r2SCAN meta-GGA gives a (011) slab of lanthanum germanide La3Ge5 (space group Fdd2) a surface energy σ of 0.79 J/m^2.

r2SCANh predicts that the calcium zinc tantalum nitride CaZn15Ta8N24 (space group P1) has a mean atomic volume of 12.8 Å^3/atom.

r2SCAN+rVV10 gives the calcium bismuth telluride Ca8Bi5Te (space group I-4) a formation energy from the elements of -1.18 eV/atom.

r2SCAN+U gives gamma-LiFeO2 (space group I41/amd) a modulus of rigidity (G) of 90 GPa and a Young's modulus E of 223 GPa.